regular Si-Si bond near the Si4O5N2/Si(001) interface (1.0 Å into the Si from interface 1, total charge 0, reaction: Si-Si + H2S → Si-SH + H-Si) was studied in HISS (remark: one path at one site in one model; not checked against measurements), where its IS energy referenced to the separated reactants, neutral site and gas-phase H2S equals 0.10 eV, its ETS relative to neutral site + H2S(g) equals 2.01 eV and its EFS − E(site⁰) − E(H2S, gas) equals 0.8 eV.